Computed values

lithium calcium nitride LiCaN (P42/mmc, no. 131) by GGA-PBEsol (remark: without LO-TO splitting) -> top zone-centre optical mode 756 cm^-1
Ba-Ni-Al compound BaNi2Al2 (C2/m, no. 12) by MACE-MPA-0 (machine-learned potential) (remark: without LO-TO splitting) -> top zone-centre optical mode 323 cm^-1
Hf-Zr-Ru-Sn compound HfZrRu2Sn2 (P-4m2, no. 115) by GGA-PBEsol (remark: without LO-TO splitting) -> top zone-centre optical mode 183 cm^-1
L12-ordered CoPt3, applied [110]–[001] shear of +1.2% by HSE06 hybrid DFT (remark: without LO-TO splitting) -> top zone-centre optical mode 206 cm^-1